First-principles data

[r2SCAN+rVV10] Cs3AtO4 [Imm2, orthorhombic]: distance to the next valence band = 0.59 eV
[DFT (r2SCAN)] Y3RhO6 [R-3, rhombohedral]: distance to the next valence band = 0.00 eV
[DFT (r2SCAN)] Hf3ZrO8 [P-1]: distance to the next valence band = 0.14 eV
[DFT (r2SCAN)] KLiBeF4 [P63, hexagonal]: distance to the next valence band = 0.00 eV
[r2SCAN+rVV10] BaCaCdSe3 [Cmcm, orthorhombic]: distance to the next valence band = 0.00 eV
[DFT (r2SCAN)] La3As2O7Cl [P42/mnm, tetragonal]: distance to the next valence band = 0.29 eV
[DFT (r2SCAN)] LiBa2Ge3 [Fddd, orthorhombic]: distance to the next valence band = 0.36 eV
[DFT (r2SCAN)] CaTiTeO6 [P312, trigonal]: distance to the next valence band = 0.18 eV
[DFT (r2SCAN)] BaMg2F6 [P4/mmm, tetragonal]: distance to the next valence band = 0.00 eV
[DFT (r2SCAN)] Cs2RbPaO4 [P2/m, monoclinic]: distance to the next valence band = 0.63 eV
[DFT (r2SCAN)] CaBeF4 [I41/a, tetragonal]: distance to the next valence band = 0.00 eV
[r2SCAN+rVV10] CsAcSnS4 [P21/m, monoclinic]: distance to the next valence band = 0.22 eV
[DFT (r2SCAN)] TlSn2(PO4)3 [R-3c, rhombohedral]: distance to the next valence band = 0.00 eV
[DFT (r2SCAN)] BaWO4 [I41/amd]: distance to the next valence band = 0.00 eV
[DFT (r2SCAN)] Cs3Hg2CdF9 [P-3m1, trigonal]: distance to the next valence band = 0.00 eV
[DFT (r2SCAN)] BaBe2AsP [I4mm, tetragonal]: distance to the next valence band = 0.00 eV
[DFT (r2SCAN)] Li4Sc3AlSe8 [R-3m, rhombohedral]: distance to the next valence band = 0.00 eV
[r2SCAN+rVV10] KAgBeBr4 [P21/m, monoclinic]: distance to the next valence band = 0.00 eV
[DFT (r2SCAN)] Rb2XeF8 [Imm2, orthorhombic]: distance to the next valence band = 0.51 eV
[r2SCAN+rVV10] K2Mg2Se2S [C2/m, monoclinic]: distance to the next valence band = 0.15 eV
[r2SCAN+rVV10] C12H8N2O4S [C2/c]: distance to the next valence band = 0.10 eV
[r2SCAN+rVV10] K5AgO2Cl2 [Cmmm, orthorhombic]: distance to the next valence band = 0.00 eV
[DFT (r2SCAN)] SrGeV2O8 [C2/m, monoclinic]: distance to the next valence band = 0.21 eV
[DFT (r2SCAN)] NaNiIO6 [P312, trigonal]: distance to the next valence band = 0.01 eV
[r2SCAN+rVV10] C12H20N2OSi [P21, monoclinic]: distance to the next valence band = 0.04 eV
[r2SCAN+rVV10] ZnBeTe2 [Pmn21, orthorhombic]: distance to the next valence band = 0.11 eV
[r2SCAN+rVV10] Rb5TaTl2As4 [Pnma, orthorhombic]: distance to the next valence band = 0.00 eV
[DFT (r2SCAN)] Cd3ZnO4 [Cmmm, orthorhombic]: distance to the next valence band = 0.06 eV
[r2SCAN+rVV10] BaHo2Te4 [Pnma, orthorhombic]: distance to the next valence band = 0.07 eV
[r2SCAN+rVV10] Y2MgTe4 [C2/m, monoclinic]: distance to the next valence band = 0.00 eV
[DFT (r2SCAN)] LaTiTaO6 [Pna21, orthorhombic]: distance to the next valence band = 0.00 eV
[r2SCAN+rVV10] HgBF4 [C2/m, monoclinic]: distance to the next valence band = 1.52 eV